Computed values

Ti3Co2Ir3 in #189 / DFT-PBEsol / volume: 13 Å³ per atom
Fe3Cd in Cmmm / rev-vdW-DF2 (remark: doubtful: the cells may differ in a second way, such as a distortion that only some of them made, so their differences needn't come from the stated change) / density of states within about 0.4 eV of the Fermi level: 0.965 states/eV per atom / spin polarisation near the Fermi level: -35.61 %
CaPtNiGa2 in #119 / HSEsol (remark: without LO-TO splitting) / highest zone-center phonon frequency: 248 cm⁻¹
MgBi2O6 in #12 / AM05 (remark: without LO-TO splitting) / highest zone-center phonon frequency: 593 cm⁻¹
In6P3SbAs2 in #12 / PET-OMat-S (machine-learned potential) / volume: 23 Å³ per atom
Cu2HgPbSSe3 in #8 / PET-MAD-S 1.6 (machine-learned potential) / formation energy: -0.3 eV per atom
cubic strontium fluoride in #225 / DFT-PBEsol (remark: without LO-TO splitting) / highest zone-center phonon frequency: 283 cm⁻¹ [experiment: highest zone-centre phonon 383 cm⁻¹ (fluorite, 300 K)]
Zr4S5Se3 in #8 / DFT (LDA) (remark: doubtful: it includes the strain energy of another functional's geometry) / formation energy: -1.5 eV per atom